DFT results

TPSS run on TiIr2In in P4/mmm finished: electronic density of states near the Fermi level (within about 0.2 eV) = 0.515 states/eV per atom, ⟨v_F⟩ = 3.918 10⁵ m/s